Simulation summary

[r2SCAN meta-GGA] TiIr2O6 [P21/c]: volume = 10.6 Å³/atom
[r2SCAN meta-GGA] RuIrO3 [Pm]: volume = 11.0 Å³/atom
[r2SCAN meta-GGA] In2Ge [P63/mmc]: volume = 25.3 Å³/atom
[r2SCAN meta-GGA] Ta2MoN [P21/c]: volume = 13.9 Å³/atom
[r2SCAN meta-GGA] HfNb2O5 [P-1]: volume = 13.7 Å³/atom
[SCAN] Ag4Cu5O10 [P-1]: volume = 12.0 Å³/atom
[r2SCAN meta-GGA] Hf3MoN6 [P21/m]: volume = 12.5 Å³/atom
[r2SCAN+rVV10] Nb2Te3 [Cmc21], no spin: volume = 25.2 Å³/atom